Computed values

- sodium niobium oxide (phase Q), neutral O vacancy (site 1 of 4), 40-atom cell, from the pure elements: PBEsol (remark: doubtful: a label or description may not fit the structure that was computed) defect formation enthalpy ΔHf 5.12 eV
- Na [Im-3m], neutral C interstitial, 32-atom cell, from the pure elements: HSE06 (remark: doubtful: it includes the strain energy of another functional's geometry) defect formation enthalpy ΔHf 4.23 eV
- Mo4S2SeTe5 [P3m1, no. 156], neutral Mo vacancy (site 3 of 4), 36-atom cell, from the pure elements: PET-OMat-S (machine-learned potential) (remark: doubtful: it includes the strain energy of another functional's geometry) defect formation enthalpy ΔHf 3.45 eV
- ZnHgSTe [P3m1, no. 156], neutral Te vacancy (site 3 of 3), 36-atom cell, from the pure elements: r²SCAN (remark: doubtful) defect formation enthalpy ΔHf 0.75 eV
- Ga5Zn3 [R-3m, no. 166], neutral Ga vacancy (next to 2 Ga and 4 Zn), 32-atom cell, Ga-rich: HSE06 (remark: doubtful: it includes the strain energy of another functional's geometry) defect formation enthalpy ΔHf 0.18 eV
- MnTi2Ba3O9 [P-3m1, no. 164], neutral Li interstitial, 45-atom cell, from the pure elements: r2SCAN+rVV10 defect formation enthalpy ΔHf 0.10 eV
- cesium hydride [P-6m2, no. 187], neutral Cs vacancy, 36-atom cell, Cs-rich: HSE06 (remark: doubtful: it includes the strain energy of another functional's geometry) defect formation enthalpy ΔHf 3.07 eV
- Rh2Pd7 [P-31m], neutral Rh-on-Pd antisite (next to 6 Pd and 6 Rh), 27-atom cell, Pd-rich: r²SCAN defect formation enthalpy ΔHf -0.15 eV
- Ag4AuPd [C2/m, no. 12], neutral Au on the Pd site, 36-atom cell, from the pure elements: HSE06 (remark: doubtful: it includes the strain energy of another functional's geometry) defect formation enthalpy ΔHf 0.40 eV
- CoMgF5 [C2/c, no. 15], neutral Mg vacancy, 28-atom cell, from the pure elements: HSE06 (remark: not the ground state; doubtful: it includes the strain energy of another functional's geometry) defect formation enthalpy ΔHf 13.69 eV
- Al7Ag4Ca3 [P-1, no. 2], neutral Ag vacancy (6-fold site), 28-atom cell, from the pure elements: r²SCAN defect formation enthalpy ΔHf 1.08 eV
- lacroixite (AlNaPO4F), neutral native O interstitial, 48-atom cell, from the pure elements: r2SCAN+rVV10 defect formation enthalpy ΔHf 2.45 eV
- SrLi2Na2P2 [R-3m, no. 166], neutral P vacancy, 49-atom cell, from the pure elements: MACE-MPA-0+D3(BJ) (machine-learned potential) defect formation enthalpy ΔHf 3.21 eV
- VNbCSn [P-6m2], neutral Nb vacancy, 32-atom cell, from the pure elements: HSE06 (remark: doubtful: it includes the strain energy of another functional's geometry) defect formation enthalpy ΔHf 2.90 eV
- Ni5Co5Fe2 [C2/m, no. 12], neutral Ni on the Co site (next to 5 Co, 2 Fe and 5 Ni), 36-atom cell, from the pure elements: r²SCAN defect formation enthalpy ΔHf -0.03 eV
- zinc germanium nitride [R3m, no. 160], neutral Ge on the Zn site, 28-atom cell, from the pure elements: PET-OMat-S (machine-learned potential) defect formation enthalpy ΔHf 0.88 eV